Calculated properties

- tetragonal PbTeCl4 in I4/m, No. 87: r2SCAN+rVV10 formation energy -0.90 eV per atom